- LiYTe2 (R-3m, no. 166): DFT (r2SCAN) hole effective mass (harmonic mean over directions) 0.547 mₑ
- Mg3Hg2Te5 (R3m), at 2 GPa: DFT (r2SCAN) (remark: without LO-TO splitting) ω_max(Γ) 286 cm⁻¹
- Ta3NbAsBi3 (Cm, no. 8): DFT (PBEsol) N(E) within ~0.2 eV of EF 0.327 states/eV per atom
- MAX-phase Hf2SnN: MACE-MPA-0 (machine-learned potential) G_VRH 69.50 GPa, Hill-averaged Young's modulus 181.4 GPa, elastic modulus C11 230.1 GPa, elastic modulus C12 106.2 GPa, elastic modulus C13 123.0 GPa, elastic modulus C33 232.8 GPa
- Cd2Mg3ZnS6 (Cm): SevenNet-0 (machine-learned potential) θD from elastic constants 289.6 K
- RbSrCO3F (P-6m2): hybrid DFT (HSE06) theoretical Eg^dir 5.949 eV
- LiRhS2 (P-3m1, no. 164): hybrid DFT (HSE06) theoretical Eg^dir 2.199 eV
- ordered ZnS0.5Te0.5 (R3m, no. 160): hybrid DFT (HSE06) average volume per atom 24.3 Å3/atom
- strontium peroxide (Immm, no. 71): hybrid DFT (HSE06) total-energy difference E − E_C2/c 10.30 meV per atom
- ordered Cd0.25Zn0.75S0.5Se0.5 (R3m, no. 160): DFT (r2SCAN) E_f -0.85 eV per atom
- ordered In0.5Ga0.5As (Pmc21, no. 26): hybrid DFT (HSE06) theoretical energy band gap 0.71 eV; vs expt.: In0.5Ga0.5As (alloy): band gap = 0.8 eV (polycrystal, 100 K, direct, n = 5e16 to 2.5e18 cm-3, photoconductivity)
- 1T-HfS2 (P-3m1), +3% uniaxial strain along [1-100]: QSGW theoretical Eg^dir 3.152 eV
- ordered Mg0.5Zn0.5S0.75Te0.25 (R3m, no. 160): hybrid DFT (HSE06) average volume per atom 23.6 Å3/atom
- Ba2LaFeO6 (Fm-3m, no. 225): r2SCANh (remark: not the ground state) highest spin magnetic moment among all atomic sites 2.832 μ_B
- Y2Lu2O (P4/mmm, no. 123): DFT (LDA) N(E) within ~0.2 eV of EF 1.038 states/eV per atom
- Ta3W2Co (P4/mmm, no. 123): HSE03 theoretical energy band gap 0.00 eV
- Ga6NP4As (R3, no. 146): DFT (r2SCAN) hole effective mass (harmonic mean over directions) 0.381 mₑ, maximum zone-centre vibrational frequency of the computational cell 509.4 cm⁻¹
- Li2AlIrO4 (P2/m, no. 10), under biaxial strain of +2% in the (100) plane, other dimensions fixed: MACE-MPA-0 (machine-learned potential) E(ε) − E(0) 8.769 meV per atom, ⟨σ∥⟩ (tension positive) 7.357 GPa
- In2NiCu (P4/mmm, no. 123): HSEsol theoretical energy band gap 0.00 eV
- BaPtWO6 (P312, no. 149): DFT (r2SCAN) lowest zone-center optical phonon frequency (negative if imaginary) 81.53 cm⁻¹
- Nb2TaMo2 (I4/mmm, no. 139): OFR2 N(E) within ~0.2 eV of EF 0.806 states/eV per atom
- LiSnN (P63mc): mBEEF average volume per atom 14.9 Å3/atom
- CaPdO3 (P6322, no. 182): DFT (r2SCAN) average volume per atom 13.6 Å3/atom
- SrAg2Al3 (P6/mmm, no. 191): PBEsol+SOC N(E) within ~0.2 eV of EF 0.302 states/eV per atom
- Mg2CdSc6In3 (C2/m, no. 12), +1.2% (100) biaxial strain: PET-MAD-S 1.6 (machine-learned potential) average volume per atom 22.7 Å3/atom
- La3CuSiSe7 (P63, no. 173): DFT (PBEsol) average volume per atom 24.6 Å3/atom
- YPt2Ge2 (I4/mmm, no. 139): DFT (r2SCAN) lowest zone-center optical phonon frequency (negative if imaginary) -46.54 cm⁻¹
- SiTe (Cmc21): r2SCAN+rVV10 E_f -0.02 eV per atom
- GaAlN2 (P4/mmm), +2% biaxial strain in the (100) plane, other dimensions held: rMS-RPBEl E(ε) − E(0) 10.90 meV per atom, ⟨σ∥⟩ (tension positive) 11.62 GPa
- BaBi2Te4 (R-3m): rVV10 average volume per atom 38.3 Å3/atom
- RbZnSb (P63/mmc), on the lattice of KZnSb: DFT (LDA) theoretical Eg^dir 0.558 eV
- BeAg2SiS4 (I-42m): DD-r2SCANH theoretical energy band gap 3.16 eV